Calculated properties

r2SCAN gives O-site Ge (Ge_O) in rutile VO₂ (#136) (1-in-16 replacement) an a-axis lattice constant of 4.650 Å, a unit cell dimension c of 2.913 Å, a ⟨d⟩ from the doped site to its 3 NNs of 1.855 Å and a lattice volume change on a per-atom basis of 7.987 %. r²SCAN+rVV10 predicts that PdTiZr₂Te₈ (#6) has an a-axis lattice constant of 6.613 Å, a b-axis length of 3.958 Å, a unit cell dimension c of 13.29 Å, a density ρ of 6.481 g/cm³, an average nearest-neighbour interatomic distance of 2.763 Å and a β angle of the conventional unit cell of 90.43 deg.